Q: What does DFT-PBEsol give for Fe4Co2PtNi (#38) (-3.6% uniaxial strain along [100])?
A: The magnetic moment per atom is 1.84 Bohr magnetons per atom.

Task: estimate the r2SCAN+rVV10 result for AgIn (#166).
Answer: average DOS within approximately ±0.2 eV of the Fermi level 0.315 states/eV per atom

Q: What does PET-OMat-S (machine-learned potential) give for Ga4Sb3P (#215) (+0.5% biaxial strain in the (001) plane)?
A: The mean atomic volume is 27.7 Å^3/atom.

Task: estimate the DFT-PBEsol result for MoRuSi (#189).
Answer: mean atomic volume 13.8 Å^3/atom

Q: What does DFT-PBEsol give for CsKHfF6 (#156) (-1.2% biaxial strain in the (0001) plane)?
A: The lattice parameter a is 6.093 Å, the cell length c is 4.901 Å, the mass density is 4.895 g/cm3, the nearest-neighbor distance averaged over all atoms is 2.190 Å, the minimum first-shell distance around Cs is 2.992 Å and the longest Cs–X distance (X = first-shell neighbor) is 3.176 Å.

Task: estimate the DFT-r2SCAN result for NbMo3 (R-3m).
Answer: average DOS within approximately ±0.2 eV of the Fermi level 0.465 states/eV per atom and average Fermi velocity 7.666 10⁵ m/s

Q: What does BLYP give for cubic perovskite SrHfO3 (at 3 GPa)?
A: The mean atomic volume is 14.3 Å^3/atom.

Task: estimate the r2SCAN+D3(BJ) result for NaCuO (#216) (remark: doubtful: it includes the strain energy of another functional's geometry).
Answer: formation energy from the elements -0.56 eV atom⁻¹

Q: What does RPBE give for rock salt InN (#225) (+1.5% biaxial strain in the (001) plane) (remark: doubtful)?
A: The average DOS within approximately ±0.2 eV of the Fermi level is 0.024 states/eV per atom.

Q: What does WC give for γ-TiH (#131)?
A: The average DOS within approximately ±0.2 eV of the Fermi level is 0.595 states/eV per atom and the average Fermi velocity is 2.406 10⁵ m/s.

Q: What does DFT (LDA) give for HfSSe (#164)?
A: The computed Eg is 0.31 eV.

Task: estimate the DFT-HSE06 result for GaScN2 (#156).
Answer: computed Eg 3.34 eV

Task: estimate the DFT-PBEsol result for Cu2GeSiO6 (#146).
Answer: magnetic moment per atom 0.20 Bohr magnetons per atom

Task: estimate the DFT-PBE result for TiN (-3% uniaxial strain along [001]).
Answer: average DOS within approximately ±0.2 eV of the Fermi level 0.416 states/eV per atom, average Fermi velocity 7.113 10⁵ m/s, elastic strain energy 16.06 meV/atom and applied uniaxial stress (σ > 0 for tension) -19.16 GPa

Task: estimate the DFT-PBEsol result for ZrNbSi2 (#71).
Answer: lowest optical-branch frequency at the BZ center (negative for an imaginary mode) 79.71 cm-1

Q: What does DFT-PBE give for LiAu2 (P-3m1) (remark: without LO-TO splitting)?
A: The highest Γ-point phonon frequency is 398 cm-1.